DFT results

At the r2SCAN+rVV10 level, the (0001) surface of Fe2O3 [R-3c] (6.6 Å film) shows a N(E) within ~0.2 eV of EF of 0.547 states/eV per atom, a spin polarization around the Fermi energy of -43.52 % and a maximum atom-resolved spin moment of 3.237 μ_B.

According to GGA-PBE, a neutral Va_Zr center in A15 Zr3Au (32-atom cell) (remark: doubtful: the average over energy may be far from the value at the Fermi level itself, and can even change the other way) has a N(E) within ~0.4 eV of EF of 1.031 states/eV per atom.